Calculated properties

## amorphous indium gallium zinc oxide with an atomic ratio of In:Ga:Zn = 2:3:1, Ga atom (bonded to 5 O; 3.94 Å from the defect) at an O vacancy (charge +2; the missing O was bonded to 2 In, 1 Ga and 1 Zn; nearest metals In at 2.0 Å, Zn at 2.0 Å, In at 2.4 Å, Ga at 2.6 Å and Ga at 3.6 Å)
r²SCAN results
remark: such values missed their lab check; a learned potential made the glass
C_Q (e²qQ/h) of ⁷¹Ga: -20.4 MHz
EFG tensor asymmetry: 0.52

## amorphous Ga2O3, Ga atom (bonded to 4 O at 1.80 to 1.85 Å) (the higher in coupling of 2 such), defect-free, melt-quenched sample 6
r²SCAN results
remark: such values missed their lab check; a learned potential made the glass
C_Q (e²qQ/h) of ⁷¹Ga: 12.8 MHz
EFG tensor asymmetry: 0.82

## amorphous ternary oxide containing indium and gallium in a mole ratio of 1 to 2, Ga atom (bonded to 5 O; 3.82 Å from the defect) at interstitial H (charge -1; as H on metal; nearest metals In at 1.8 Å, Ga at 1.9 Å, Ga at 2.6 Å, In at 2.7 Å and Ga at 3.2 Å)
HSE06 on r2SCAN geometries results
remark: such values missed their lab check; a learned potential made the glass; usually not the lowest form at this charge
C_Q (e²qQ/h) of ⁷¹Ga: 25.3 MHz

## amorphous ternary oxide containing gallium and zinc in a mole ratio of 1 to 5, Ga atom (bonded to 5 O; to 4 O without the defect; 3.74 Å from the defect) at an O vacancy with one H 2.8 Å away (charge -1; as H on metal; the missing O was bonded to 1 Ga and 2 Zn; the metals nearest to the vacant site are Zn at 1.5 Å, Ga at 1.6 Å, Zn at 1.9 Å, Zn at 3.2 Å and Zn at 3.5 Å)
r²SCAN results
remark: such values missed their lab check; a learned potential made the glass; metals trap two of the electrons, and in HSE06 such forms are almost never as stable as charge +1; the sign means little, as η is near 1
C_Q (e²qQ/h) of ⁷¹Ga: -7.7 MHz
EFG tensor asymmetry: 0.91

## amorphous ternary oxide containing gallium and zinc in a mole ratio of 2 to 1, Ga atom (bonded to 4 O; 3.49 Å from the defect) at an O vacancy with one H 2.6 Å away (charge -1; as H on metal; the missing O was bonded to 3 Ga; the metals nearest to the vacant site are Ga at 1.4 Å, Ga at 1.6 Å, Ga at 2.2 Å, Ga at 3.4 Å and Zn at 3.4 Å)
HSE06 on r2SCAN geometries results
remark: such values missed their lab check; a learned potential made the glass; metals trap two of the electrons; the sign means little, as η is near 1
C_Q (e²qQ/h) of ⁷¹Ga: -27.5 MHz

## amorphous In-Ga-Zn oxide (In:Ga:Zn = 1:4:1), Ga atom (bonded to 5 O; to 4 O without the defect; 3.55 Å from the defect) at interstitial H (charge -1; as a hydroxyl; nearest metals Ga at 2.4 Å, Ga at 2.5 Å, Ga at 2.6 Å, Ga at 3.0 Å and In at 3.1 Å)
HSE06 on r2SCAN geometries results
remark: such values missed their lab check; a learned potential made the glass; metals trap two of the electrons, and in HSE06 such forms are almost never as stable as charge +1
C_Q (e²qQ/h) of ⁷¹Ga: 15.3 MHz

## amorphous In-Ga oxide (In:Ga = 1:5), Ga atom (bonded to 5 O; to 4 O without the defect; 2.69 Å from the defect) at interstitial H (charge -1; as a hydroxyl; nearest metals Ga at 2.3 Å, Ga at 2.5 Å, Ga at 2.6 Å, Ga at 2.7 Å and Ga at 2.7 Å)
LAK on r2SCAN geometries results
remark: such values missed their lab check; a learned potential made the glass; metals trap two of the electrons, and in HSE06 such forms are almost never as stable as charge +1; includes a lasting rearrangement of the glass
C_Q (e²qQ/h) of ⁷¹Ga: -23.7 MHz

## amorphous ternary oxide containing gallium and zinc in a mole ratio of 5 to 1, Ga atom (bonded to 5 O; 3.26 Å from the defect) at interstitial H (charge -1; as H on metal; nearest metals Ga at 1.7 Å, Ga at 1.9 Å, Ga at 2.7 Å, Ga at 3.3 Å and Ga at 3.4 Å)
r²SCAN results
remark: such values missed their lab check; a learned potential made the glass; usually not the lowest form at this charge
C_Q (e²qQ/h) of ⁷¹Ga: -8.8 MHz
EFG tensor asymmetry: 0.75